1. monoclinic ordered CdS0.4Se0.6(100) (C2, no. 5), 14.2 Å film: hybrid DFT (HSE06) E_vac − E_VBM 6.34 eV
2. triclinic Sb2S3 (P-1, no. 2), nanosheet, 2 layers: MVS E_vac − E_VBM 5.95 eV
3. Y2MnAsO8 (I-4m2), (100) surface, 3.5 Å film: hybrid DFT (HSE06) E_vac − E_VBM 7.31 eV
4. tetragonal ordered BiOBr0.5I0.5 (P4mm, no. 99), nanosheet, 2 layers: HSEsol (remark: doubtful) E_vac − E_VBM 7.14 eV
5. orthorhombic AgCaSb(010) (Pnma, no. 62), 6.8 Å film: HSE12 E_vac − E_VBM 4.51 eV
6. monoclinic ordered W0.5Mo0.5S2 (Cm, no. 8), nanosheet, 2 layers: r2SCAN+D3(BJ) (remark: doubtful) E_vac − E_VBM 5.58 eV
7. CuScSe2, thin film exposing the (110) face, about 11 Å thick (on the ordered crystal's own axes): DFT (PBEsol) E_vac − E_VBM 5.14 eV
8. orthorhombic SnKH(100) (Ama2, no. 40), 14.0 Å film: TASK E_vac − E_VBM 2.56 eV
9. monoclinic PbMgS2(100) (C2/m, no. 12), 14.0 Å film: DFT (PBEsol) E_vac − E_VBM 4.32 eV
10. monoclinic ordered W0.4Mo0.6S1.8Se0.2 (Cm, no. 8), nanosheet, 1 layer: TASK (remark: doubtful) E_vac − E_VBM 5.77 eV
11. monoclinic ordered Ga1.5Al0.5Se0.5Te2.5(010) (Cm, no. 8), 8.3 Å film: WC E_vac − E_VBM 5.37 eV
12. monoclinic ordered Sn0.5Ge0.5Sb2Te4 (C2/m, no. 12), nanosheet, 2 layers: HSE06@PBE E_vac − E_VBM 4.72 eV
13. ScSe2, sheet: DFT (r2SCAN) E_vac − E_VBM 6.37 eV
14. monoclinic Ti3Te4(110) (C2/m, no. 12), 7.1 Å film: hybrid DFT (HSE06) E_vac − E_VBM 4.77 eV
15. monoclinic ordered Cd0.8Hg0.2Se0.2Te0.8(010) (Cm, no. 8), 9.1 Å film: DFT-LDA E_vac − E_VBM 5.46 eV
16. Mn2MgO8, nanosheet: HISS E_vac − E_VBM 10.01 eV
17. BaC2 (C2/c), (010) surface, 7.1 Å film: DFT (r2SCAN) (remark: doubtful: the cells may differ in a second way, such as a distortion that only some of them made, so their differences needn't come from the stated change) E_vac − E_VBM 4.13 eV
18. monoclinic ordered In0.4Al0.6P0.8Sb0.2(010) (Cm, no. 8), 6.1 Å film: DFT (PBEsol) E_vac − E_VBM 5.39 eV
19. monoclinic SnW2S5Te (Cm, no. 8), nanosheet, 1 layer: r2SCAN+rVV10 (remark: doubtful) E_vac − E_VBM 6.00 eV
20. orthorhombic HgAg2GeS2Se2(110) (Fmm2, no. 42), 11.5 Å film: hybrid DFT (HSE06) E_vac − E_VBM 6.56 eV
21. baddeleyite (ZrO2), (001) surface plane, 7.8 Å film: HSE06@PBE E_vac − E_VBM 8.37 eV
22. Zn4SSe3 (P3m1), (11-20) surface, 7.9 Å film: HISS E_vac − E_VBM 6.91 eV
23. trigonal ordered GaTe0.5S0.5 (P-3m1, no. 164), nanosheet, 2 layers: rev-vdW-DF2 E_vac − E_VBM 5.52 eV
24. rhombohedral ordered Cd0.8Zn0.2S0.2Te0.8(11-20) (R3m, no. 160), 6.6 Å film: hybrid DFT (HSE06) E_vac − E_VBM 5.85 eV